Calculated properties

compound  space group  case  theory  remark  workfunction [eV]
VCo2Si3  R3m  (11-20) surface, 3.7 Å film  r²SCAN  -  4.62
NSb2Sr4 (100)  I4/mmm, No. 139  5.0 Å thick film  HISS  -  3.74
IrNiY2 (110)  Fm-3m, No. 225  11.9 Å thick film  r²SCAN  -  3.39
Hf4PSi (101)  P4/mcc, No. 124  10.1 Å thick film  BLYP  -  2.72
Co5MnZn2 (100)  I4/mmm, No. 139  8.0 Å thick film  r²SCAN  -  4.65
AuPt2Y3Zn3 (10-10)  P-62m, No. 189  12.6 Å thick film  HSE06  -  3.35
Rh2AgSi  P4/mmm  (110) surface, 6.1 Å film  r²SCAN  -  4.91
Ba2CuNi (11-20)  R3m, No. 160  8.6 Å thick film  r²SCAN+rVV10  -  2.49
AsOsZr (10-10)  P-62m, No. 189  22.7 Å thick film  GAM  -  3.59
IrLaZn  -  film with its surfaces parallel to the (11-20) planes, approximately 11 Å thick  optB88-vdW  -  3.01
Ni5Si  -  film with its surfaces parallel to the (010) planes, approximately 11 Å thick, with Co on the outermost Ni sites  PBEsol  -  4.53
Co2AlSi  P4/mmm  (110) surface, 3.8 Å film  r²SCAN  doubtful  4.86
Fe2Mn5Ni3 (101)  P4/mmm, No. 123  11.2 Å thick film  r²SCAN  -  3.98
Sn2SrZn (110)  P2_1/m, No. 11  9.8 Å thick film  HSE06  doubtful: the cells may differ in a second way, such as a distortion that only some of them made, so their differences needn't come from the stated change  3.63
Al5TaTi4 (110)  P2/m, No. 10  5.2 Å thick film  r²SCAN  -  3.75
Zr2AlC  R-3m  (11-20) surface, 9.9 Å film  PBEsol  -  3.11